DFT results

ScW in No. 129 by r2SCAN → Im ε_inter at ħω = 0.5 eV 60, Im ε_inter at ħω = 0.75 eV 37, Im ε_inter at ħω = 1 eV 48, Im ε_inter at ħω = 1.25 eV 41, Im ε_inter at ħω = 1.5 eV 27, Im ε_inter at ħω = 2 eV 19
PdPt3Cu2 in No. 70 by r2SCAN → Im ε_inter at ħω = 0.5 eV 139, Im ε_inter at ħω = 0.75 eV 101, Im ε_inter at ħω = 1 eV 81, Im ε_inter at ħω = 1.25 eV 60, Im ε_inter at ħω = 1.5 eV 39, Im ε_inter at ħω = 2 eV 22
LaNiIrGe2 in No. 129 by r2SCAN → Im ε_inter at ħω = 3 eV 11, Im ε_inter at ħω = 5 eV 9.8
YPd4Ga2 in No. 136 by r2SCAN → Im ε_inter at ħω = 0.5 eV 75, Im ε_inter at ħω = 0.75 eV 56, Im ε_inter at ħω = 1 eV 34, Im ε_inter at ħω = 1.25 eV 29, Im ε_inter at ħω = 1.5 eV 27, Im ε_inter at ħω = 2 eV 18
Ca2Cu15Ga2 in No. 166 by r2SCAN → Im ε_inter at ħω = 3 eV 7.6, Im ε_inter at ħω = 5 eV 4.8
Ni3GaAl2 in No. 123 by r2SCAN → Im ε_inter at ħω = 0.5 eV 9.0, Im ε_inter at ħω = 0.75 eV 2.9, Im ε_inter at ħω = 1 eV 2.0, Im ε_inter at ħω = 1.25 eV 3.7, Im ε_inter at ħω = 1.5 eV 4.2, Im ε_inter at ħω = 2 eV 6.4
Ca4CuGa in No. 97 by r2SCAN → Im ε_inter at ħω = 3 eV 2.9, Im ε_inter at ħω = 5 eV 4.0
Ba2AuGaN in No. 11 by r2SCAN+rVV10 → Im ε_inter at ħω = 3 eV 7.2, Im ε_inter at ħω = 5 eV 5.0
Sc2TaRh3 in No. 65 by r2SCAN → Im ε_inter at ħω = 0.5 eV 67, Im ε_inter at ħω = 0.75 eV 38, Im ε_inter at ħω = 1 eV 26, Im ε_inter at ħω = 1.25 eV 19, Im ε_inter at ħω = 1.5 eV 17, Im ε_inter at ħω = 2 eV 12
TiRh6Al5 in No. 65 by r2SCAN → Im ε_inter at ħω = 3 eV 17, Im ε_inter at ħω = 5 eV 8.0
CaCu2 in C2/m by r2SCAN → Im ε_inter at ħω = 3 eV 6.9, Im ε_inter at ħω = 5 eV 3.7
Pd5Cu4Ag in No. 123 by r2SCAN → Im ε_inter at ħω = 0.5 eV 29, Im ε_inter at ħω = 0.75 eV 24, Im ε_inter at ħω = 1 eV 28, Im ε_inter at ħω = 1.25 eV 25, Im ε_inter at ħω = 1.5 eV 23, Im ε_inter at ħω = 2 eV 18
HfRhPdGa in No. 216 by r2SCAN → Im ε_inter at ħω = 3 eV 13, Im ε_inter at ħω = 5 eV 14
Ba2Sn3Bi2 in No. 12 by r2SCAN+rVV10 → Im ε_inter at ħω = 0.5 eV 55, Im ε_inter at ħω = 0.75 eV 45, Im ε_inter at ħω = 1 eV 34, Im ε_inter at ħω = 1.25 eV 26, Im ε_inter at ħω = 1.5 eV 23, Im ε_inter at ħω = 2 eV 19
Sc2Ir5GeB2 in P4/mbm by r2SCAN → Im ε_inter at ħω = 0.5 eV 27, Im ε_inter at ħω = 0.75 eV 22, Im ε_inter at ħω = 1 eV 21, Im ε_inter at ħω = 1.25 eV 15, Im ε_inter at ħω = 1.5 eV 18, Im ε_inter at ħω = 2 eV 17
Rh2FeSb in No. 139 by r2SCAN → Im ε_inter at ħω = 0.5 eV 28, Im ε_inter at ħω = 0.75 eV 26, Im ε_inter at ħω = 1 eV 24, Im ε_inter at ħω = 1.25 eV 19, Im ε_inter at ħω = 1.5 eV 17, Im ε_inter at ħω = 2 eV 22
Pd6B in No. 15 by r2SCAN → Im ε_inter at ħω = 3 eV 9.9, Im ε_inter at ħω = 5 eV 4.8
Sc2MgPd4Al in No. 166 by r2SCAN → Im ε_inter at ħω = 3 eV 7.7, Im ε_inter at ħω = 5 eV 8.5
Ca2PtSn3 in No. 69 by r2SCAN → Im ε_inter at ħω = 0.5 eV 36, Im ε_inter at ħω = 0.75 eV 26, Im ε_inter at ħω = 1 eV 18, Im ε_inter at ħω = 1.25 eV 12, Im ε_inter at ħω = 1.5 eV 14, Im ε_inter at ħω = 2 eV 24
TiCuAl2 in P4/mmm by r2SCAN → Im ε_inter at ħω = 0.5 eV 27, Im ε_inter at ħω = 0.75 eV 23, Im ε_inter at ħω = 1 eV 23, Im ε_inter at ħω = 1.25 eV 22, Im ε_inter at ħω = 1.5 eV 17, Im ε_inter at ħω = 2 eV 15
BaLa2Mg9 in No. 166 by r2SCAN → Im ε_inter at ħω = 3 eV 8.6, Im ε_inter at ħω = 5 eV 2.7
Sc4InSnN2 in No. 187 by r2SCAN → Im ε_inter at ħω = 3 eV 11, Im ε_inter at ħω = 5 eV 8.1
ScZr5Al2 in Pbam by r2SCAN → Im ε_inter at ħω = 3 eV 13, Im ε_inter at ħω = 5 eV 5.5
LaSc2Ag in P4mm by r2SCAN → Im ε_inter at ħω = 3 eV 8.5, Im ε_inter at ħω = 5 eV 4.5
Ti3Ni7As4 in C2/m by r2SCAN → Im ε_inter at ħω = 3 eV 15, Im ε_inter at ħω = 5 eV 7.9
Nb2Co in I4/mcm by r2SCAN → Im ε_inter at ħω = 3 eV 23, Im ε_inter at ħω = 5 eV 13
Y2Ag6Al in No. 164 by r2SCAN → Im ε_inter at ħω = 3 eV 4.2, Im ε_inter at ħω = 5 eV 7.1
ScHf2Ga9 in No. 123 by r2SCAN → Im ε_inter at ħω = 3 eV 17, Im ε_inter at ħω = 5 eV 12
Mg2NiZn2 in No. 72 by r2SCAN → Im ε_inter at ħω = 3 eV 13, Im ε_inter at ħω = 5 eV 2.8
AcNiZn in No. 187 by r2SCAN → Im ε_inter at ħω = 0.5 eV 51, Im ε_inter at ħω = 0.75 eV 51, Im ε_inter at ħω = 1 eV 47, Im ε_inter at ħω = 1.25 eV 41, Im ε_inter at ħω = 1.5 eV 26, Im ε_inter at ħω = 2 eV 20
Y2RuIn in No. 123 by r2SCAN → Im ε_inter at ħω = 0.5 eV 26, Im ε_inter at ħω = 0.75 eV 22, Im ε_inter at ħω = 1 eV 23, Im ε_inter at ħω = 1.25 eV 27, Im ε_inter at ħω = 1.5 eV 25, Im ε_inter at ħω = 2 eV 18
HfRuPdGa in No. 119 by r2SCAN → Im ε_inter at ħω = 3 eV 18, Im ε_inter at ħω = 5 eV 14